Computed values

YGe₂TaO₆ in Fm-3m
functional: DFT-PBEsol
ρ: 6.081 g cm⁻³
mean nearest-neighbor separation: 2.171 Å
a: 8.234 Å
mean distance d_avg of the 6 nearest atoms from the Y site: 2.156 Å

ordered CoGa₀.₆Al₀.₄ in R-3m
functional: DFT-PBE
ρ: 7.847 g cm⁻³
mean nearest-neighbor separation: 2.474 Å
a: 4.057 Å
c-axis length: 24.84 Å
mean distance d_avg of the 12 nearest atoms from the Co site: 2.612 Å

DyFePd₄ in P-6m2
functional: DFT-PBEsol
ρ: 10.50 g cm⁻³
mean nearest-neighbor separation: 2.674 Å
a: 5.251 Å
c-axis length: 4.263 Å
mean distance between the Pd site and its first-shell neighbors: 2.622 Å

GaBAsSb in R3m
functional: DFT-PBEsol
ρ: 5.913 g cm⁻³
mean nearest-neighbor separation: 2.251 Å
a: 3.289 Å
c-axis length: 24.93 Å
mean distance d_avg of the 4 nearest atoms from the B site: 2.093 Å

CuPt-ordered GaAs₀.₅Sb₀.₅
functional: DFT-PBE
ρ: 5.183 g cm⁻³
mean nearest-neighbor separation: 2.544 Å
a: 4.238 Å
c-axis length: 20.77 Å
mean distance d_avg of the 4 nearest atoms from the Ga site: 2.597 Å

MgCuPI in P4/mmm
functional: DFT-PBE
ρ: 4.861 g cm⁻³
mean nearest-neighbor separation: 2.740 Å
a: 3.876 Å
c-axis length: 5.589 Å
mean distance d_avg of the 6 nearest atoms from the I site: 2.758 Å

ordered YSc₁.₅Ga₀.₅N₃ in C2/m
functional: DFT-PBE
ρ: 5.219 g cm⁻³
mean nearest-neighbor separation: 2.247 Å
a: 5.730 Å
cell length b: 9.749 Å
c-axis length: 5.678 Å
angle between the a and c axes of the conventional cell: 110.7 degrees

InGaSe2 in P4/mmm
functional: DFT-r2SCAN
ρ: 6.181 g cm⁻³
mean nearest-neighbor separation: 2.837 Å
a: 4.027 Å
c-axis length: 5.674 Å
mean distance d_avg of the 6 nearest atoms from the Se site: 2.844 Å

ordered Hg₀.₅Cd₀.₅Te in R3m
functional: PBE+D3(BJ)
ρ: 6.630 g cm⁻³
mean nearest-neighbor separation: 2.787 Å
a: 4.626 Å
c-axis length: 23.04 Å
mean distance d_avg of the 4 nearest atoms from the Hg site: 3.085 Å

ordered Li₀.₅Na₀.₅Br in P4/mmm
functional: DFT-PBE
ρ: 3.292 g cm⁻³
mean nearest-neighbor separation: 3.136 Å
a: 3.627 Å
c-axis length: 21.82 Å
mean distance between the Na site and its first-shell neighbors: 3.362 Å

TiNbW2S4Se4 in P-6m2
functional: PBE+D3(BJ)
ρ: 6.896 g cm⁻³
mean nearest-neighbor separation: 2.491 Å
a: 3.290 Å
c-axis length: 24.47 Å
mean distance d_avg of the 6 nearest atoms from the Ti site: 2.424 Å

InGaAl2Se6 in Cm
functional: DFT (LDA)
ρ: 4.447 g cm⁻³
mean nearest-neighbor separation: 2.414 Å
a: 16.46 Å
cell length b: 3.752 Å
c-axis length: 10.37 Å
angle between the a and c axes of the conventional cell: 123.8 degrees